Simulation summary

elementary step CN* → C* + N* on RuAl(110) (Al/Ru-terminated) by harmonic transition-state theory on r²SCAN+rVV10//rev-vdW-DF2 (remark: the same calculation in rev-vdW-DF2 missed its lab check on barriers; the surface itself rearranges; the slab's lower magnetic state isn't used) => lg(k_fwd/s⁻¹) at 200 °C -2.6, lg(k_fwd/s⁻¹) at 300 °C 0.1, lg(k_fwd/s⁻¹) at 400 °C 1.9, log₁₀(k_−1/s⁻¹), reverse step, per site with θ = 1 for each reacting adsorbate, T = 300 °C -6.0
loss of one H atom from adsorbed CH3NC(CH3)N to the surface, forming CH3NC(CH2)N* and H*, on Al-terminated NiAl(100) by harmonic transition-state theory on rev-vdW-DF2 (remark: this method missed its lab check on barriers) => lg(k_fwd/s⁻¹) at 200 °C 2.2, lg(k_fwd/s⁻¹) at 300 °C 4.0, lg(k_fwd/s⁻¹) at 400 °C 5.3, log₁₀(k_−1/s⁻¹), reverse step, per site with θ = 1 for each reacting adsorbate, T = 300 °C -1.0
reaction Ni(Cp)* → Ni* + (Cp)* on Al-terminated Ni2Al3(10-11) by harmonic transition-state theory on RPBE//rev-vdW-DF2 (remark: a much lower path may exist) => lg(k_fwd/s⁻¹) at 200 °C -5.6, lg(k_fwd/s⁻¹) at 300 °C -2.6, lg(k_fwd/s⁻¹) at 400 °C -0.4, log₁₀(k_−1/s⁻¹), reverse step, per site with θ = 1 for each reacting adsorbate, T = 300 °C 5.7
the reaction N2H4* → NH2NH* + H* on Rh(111) precovered with 1.3 hfac per nm², 1.57 nm² cell, hfac: hexafluoroacetylacetonate by harmonic transition-state theory on r²SCAN+rVV10//rev-vdW-DF2 (remark: the same calculation in rev-vdW-DF2 missed its lab check on clean surfaces' barriers; the slab's lower magnetic state isn't used) => lg(k_fwd/s⁻¹) at 200 °C 3.2, lg(k_fwd/s⁻¹) at 300 °C 5.0, lg(k_fwd/s⁻¹) at 400 °C 6.3, log₁₀(k_−1/s⁻¹), reverse step, per site with θ = 1 for each reacting adsorbate, T = 300 °C 2.3
reaction ScCp2Cl* → ScCp2* + Cl* on Al/Sc-terminated Al3Sc(111) precovered with 2.5 (Cp) per nm², 2.03 nm² cell by harmonic transition-state theory on optB88-vdW//rev-vdW-DF2 (remark: the same calculation in rev-vdW-DF2 missed its lab check on clean surfaces' barriers; an adsorbed state may be short-lived; the surface itself rearranges; may be too fast, as any rise to the separated fragments isn't counted) => lg(k_fwd/s⁻¹) at 200 °C 3.5, lg(k_fwd/s⁻¹) at 300 °C 5.0, lg(k_fwd/s⁻¹) at 400 °C 6.0
reaction Ru(CH2CHCHCH2)(PhEt)* → Ru(PhEt)* + CH2CHCHCH2* on Ru(0001) precovered with 1.3 PhEt per nm², 1.59 nm² cell, PhEt: ethylbenzene by harmonic transition-state theory on RPBE//rev-vdW-DF2 (remark: an adsorbate's ring lies on the surface, and has nearly left its metal; the barrier may be far too high, as the path may not begin at the reactant's lowest pose; DFT didn't follow the whole path; may be too fast, as any rise to the separated fragments isn't counted; the reactant is unbound in this method, so this means little) => lg(k_fwd/s⁻¹) at 200 °C 2.1, lg(k_fwd/s⁻¹) at 300 °C 3.9, lg(k_fwd/s⁻¹) at 400 °C 5.1
decomposition of adsorbed Co(CO)2(NO) to adsorbed Co(CO)2 and adsorbed NO on the Co(0001) surface by harmonic transition-state theory on optB88-vdW//rev-vdW-DF2 (remark: the same calculation in rev-vdW-DF2 missed its lab check on barriers; a ligand is bound by another atom than usual) => lg(k_fwd/s⁻¹) at 200 °C 11.8, lg(k_fwd/s⁻¹) at 300 °C 12.0, lg(k_fwd/s⁻¹) at 400 °C 12.1
the reaction Ni(CO)* → Ni* + CO* on Si-terminated NiSi2(111) precovered with 10.4 Si per nm², 1.15 nm² cell by harmonic transition-state theory on rev-vdW-DF2 (remark: this method missed its lab check on clean surfaces' barriers; the surface itself rearranges) => lg(k_fwd/s⁻¹) at 200 °C -2.0, lg(k_fwd/s⁻¹) at 300 °C 0.5, lg(k_fwd/s⁻¹) at 400 °C 2.3, log₁₀(k_−1/s⁻¹), reverse step, per site with θ = 1 for each reacting adsorbate, T = 300 °C 9.9
the reaction CO2* → CO* + O* on Al-terminated D023-ZrAl3(110) by harmonic transition-state theory on rev-vdW-DF2 (remark: this method missed its lab check on barriers) => lg(k_fwd/s⁻¹) at 200 °C 11.4, lg(k_fwd/s⁻¹) at 300 °C 11.7, lg(k_fwd/s⁻¹) at 400 °C 11.9, log₁₀(k_−1/s⁻¹), reverse step, per site with θ = 1 for each reacting adsorbate, T = 300 °C 0.4, common logarithm of the reaction probability per molecule striking the surface from the gas at 300 °C 0.0
decomposition of adsorbed CHCHCCHCC to adsorbed CCHCC and adsorbed C2H2 on the Ir(100) surface by harmonic transition-state theory on rev-vdW-DF2 (remark: this method missed its lab check on barriers) => lg(k_fwd/s⁻¹) at 200 °C -0.1, lg(k_fwd/s⁻¹) at 300 °C 2.2, lg(k_fwd/s⁻¹) at 400 °C 3.9, log₁₀(k_−1/s⁻¹), reverse step, per site with θ = 1 for each reacting adsorbate, T = 300 °C 2.1
CH2CH* → C2H2* + H* on the Si/Ti-terminated C54-TiSi2(131) surface (lattice parameters a < b < c) by harmonic transition-state theory on optB88-vdW//rev-vdW-DF2 (remark: the same calculation in rev-vdW-DF2 missed its lab check on barriers) => lg(k_fwd/s⁻¹) at 200 °C 6.2, lg(k_fwd/s⁻¹) at 300 °C 7.4, lg(k_fwd/s⁻¹) at 400 °C 8.2, log₁₀(k_−1/s⁻¹), reverse step, per site with θ = 1 for each reacting adsorbate, T = 300 °C 8.0
MoOI3* dissociation to MoI3* and O* on Mo/Si-terminated t-MoSi2(110) by harmonic transition-state theory on RPBE//rev-vdW-DF2 (remark: the barrier may be far too high, as the top wasn't joined to the reactant; no saddle, as the path falls straight to the products) => lg(k_fwd/s⁻¹) at 200 °C 4.1, lg(k_fwd/s⁻¹) at 300 °C 5.5, lg(k_fwd/s⁻¹) at 400 °C 6.5, log₁₀(k_−1/s⁻¹), reverse step, per site with θ = 1 for each reacting adsorbate, T = 300 °C 7.2
reaction Si2Cl6* → 2 SiCl3* on Si-terminated CoSi2(111) precovered with 3.4 acac per nm², 1.49 nm² cell, acac: acetylacetonate by harmonic transition-state theory on optB88-vdW//rev-vdW-DF2 (remark: the same calculation in rev-vdW-DF2 missed its lab check on clean surfaces' barriers; the surface itself rearranges; the layer rearranges into a lower form than its reference; the layer has a lower arrangement that the search missed; counts from the reactant's rearranged layer; the top may be too high, as its layer is in a higher form than the reactant's; the barrier may be too low, as DFT didn't follow the whole path; may be too fast, as any rise to the separated fragments isn't counted) => lg(k_fwd/s⁻¹) at 200 °C 4.3, lg(k_fwd/s⁻¹) at 300 °C 6.0, lg(k_fwd/s⁻¹) at 400 °C 7.2
reaction Si2Cl6* → 2 SiCl3* on Ni/Si-terminated NiSi(010) (axes b < a < c) by harmonic transition-state theory on rev-vdW-DF2 (remark: this method missed its lab check on barriers; a lower path, on which other bonds change too, may exist; DFT didn't follow the whole path) => lg(k_fwd/s⁻¹) at 200 °C 9.5, lg(k_fwd/s⁻¹) at 300 °C 10.0, lg(k_fwd/s⁻¹) at 400 °C 10.3, log₁₀(k_−1/s⁻¹), reverse step, per site with θ = 1 for each reacting adsorbate, T = 300 °C -4.5, common logarithm of the reaction probability per molecule striking the surface from the gas at 300 °C -2.7
MoOCl4* → MoOCl3* + Cl* on Mo(321) precovered with 5.4 Al/nm², 1.11 nm² cell by harmonic transition-state theory on rev-vdW-DF2 (remark: this method missed its lab check on clean surfaces' barriers; an adsorbed state may be short-lived; it may split as it lands; may be too fast, as any rise to the separated fragments isn't counted) => lg(k_fwd/s⁻¹) at 200 °C 12.3, lg(k_fwd/s⁻¹) at 300 °C 12.4, lg(k_fwd/s⁻¹) at 400 °C 12.4
reaction Hf(N(CH3)2)(Cp)* → Hf(N(CH3)2)* + (Cp)* on Si-terminated HfSi(210) (axes b < c < a) by harmonic transition-state theory on RPBE//rev-vdW-DF2 (remark: the saddle has no imaginary mode on a rigid slab; a much lower path may exist) => lg(k_fwd/s⁻¹) at 200 °C -11.6, lg(k_fwd/s⁻¹) at 300 °C -7.3, lg(k_fwd/s⁻¹) at 400 °C -4.3, log₁₀(k_−1/s⁻¹), reverse step, per site with θ = 1 for each reacting adsorbate, T = 300 °C 6.1